Within r²SCAN, Ra2AcIrO6 (space group C2/m) is found to have a Curie temperature (Tc) of 250 K, a magnetic ordering temperature in the mean-field approximation of 317 K, a paramagnetic Curie–Weiss temperature of 317 K and a total magnon bandwidth W_mag of 111 meV.

Within r2SCAN+U, LaMn2CmO6 (space group #26) is found to have a valence band effective density of states N_v at room temperature of 1.1e+20 cm^-3, a valence-band separation E_v1 − E_v2 within the VBM spin channel of 0.55 eV and an energy offset to the valence-band maximum of the other spin channel of 1.08 eV.